Simulation summary

tetragonal lead titanium oxide (space group P4mm) (ε = +3% along [110], all other strain components zero) was studied in MACE-MPA-0 (machine-learned potential), where its strain energy per atom equals 8.068 meV/atom and its σ_uniaxial (tensile > 0) equals 5.879 GPa.
Sc6FeSb2 (space group P-62m) (under biaxial strain of -2% in the (0001) plane) was studied in PET-OMAD-S (machine-learned potential), where its strain energy per atom equals 6.618 meV/atom and its direction-averaged in-plane stress σip (positive for tension) equals -2.530 GPa.
Ba3HfTi2O9 (space group Pmm2) (uniaxial strain ∥ [010]: +1.6%) was studied in PBE, where its strain energy per atom equals 2.276 meV/atom and its σ_uniaxial (tensile > 0) equals 3.412 GPa.
Ge3Si (space group P3m1) (-1.5% biaxial strain in the (0001) plane) was studied in rSCAN, where its strain energy per atom equals 6.549 meV/atom and its direction-averaged in-plane stress σip (positive for tension) equals -3.208 GPa.
SrAl2TiO6 (space group Imm2) (under biaxial strain of -3% in the (010) plane) was studied in PBE (remark: doubtful), where its strain energy per atom equals 19.32 meV/atom.
K2TaNbO6 (space group P4/mmm) (applied [001]–[100] shear of +1.8%) was studied in PET-OMAD-S (machine-learned potential), where its strain energy per atom equals 1.173 meV/atom and its shear component of the stress tensor equals 1.633 GPa.
Cu2CdTiS4 (space group I-42m) (under biaxial strain of -0.75% in the (110) plane) was studied in PBEsol, where its strain energy per atom equals 0.732 meV/atom and its direction-averaged in-plane stress σip (positive for tension) equals -0.803 GPa.
Within PBEsol, InAl2As2Sb (space group Imm2) (+1.6% uniaxial strain along [010], other dimensions held) is found to have a strain energy per atom of 2.134 meV/atom and a σ_uniaxial (tensile > 0) of 1.731 GPa.